At the HSE06 level, the Y–vacancy complex (YAl–VAl) in sapphire (aluminium oxide) (charge 0, spin 1/2, about C1 symmetry, nucleus: O with 4 Al at 1.84 to 2.01 Å, 2.51 Å from the atom with the most spin) (remark: a lower, rearranged state exists) shows a smallest-magnitude principal value of the ¹⁷O hyperfine tensor of 1.64 MHz, a ¹⁷O A-tensor eigenvalue of intermediate magnitude of 1.71 MHz, a largest-magnitude principal value of the ¹⁷O hyperfine tensor of -45.9 MHz and a core contribution to the ¹⁷O Fermi contact term of 13.0 MHz.

According to HSE06, the Ge–S complex (GeSi–SO) in α-quartz silicon dioxide (#154) (charge -1, spin 1/2, about C1 symmetry, nucleus: O with 1 Si at 1.59 Å and 1 Ge at 1.81 Å, 1.81 Å from the atom with the most spin) (remark: a lower, rearranged state exists) has a smallest-magnitude principal value of the ¹⁷O hyperfine tensor of -31.2 MHz, a ¹⁷O A-tensor eigenvalue of intermediate magnitude of -31.7 MHz, a largest-magnitude principal value of the ¹⁷O hyperfine tensor of -45.8 MHz and a core contribution to the ¹⁷O Fermi contact term of 2.85 MHz.

At the HSE06 level, Co on La's site in hexagonal La2O3 (P-3m1) (charge 0, spin 2, about Cs symmetry, nucleus: O with 1 Co at 1.95 Å and 3 La at 2.35 to 2.36 Å, 1.95 Å from the atom with the most spin) shows a smallest-magnitude principal value of the ¹⁷O hyperfine tensor of -6.03 MHz, a ¹⁷O A-tensor eigenvalue of intermediate magnitude of -11.4 MHz, a largest-magnitude principal value of the ¹⁷O hyperfine tensor of -23.7 MHz and a core contribution to the ¹⁷O Fermi contact term of 5.87 MHz.

According to HSE06, the La–Sc complex (LaHf–ScHf) in HZO (HfZrO4) (#7) (polar orthorhombic phase, Hf and Zr in alternate (001) planes, charge -1, spin 1/2, about C1 symmetry, nucleus: O with 1 O at 2.08 Å, 1 Zr at 2.09 Å, 1 Sc at 2.10 Å and 1 La at 2.31 Å, with the most spin) (remark: this charge is never the stable one) has a smallest-magnitude principal value of the ¹⁷O hyperfine tensor of 21.5 MHz, a ¹⁷O A-tensor eigenvalue of intermediate magnitude of 22.5 MHz, a largest-magnitude principal value of the ¹⁷O hyperfine tensor of -238 MHz and a core contribution to the ¹⁷O Fermi contact term of 74.7 MHz.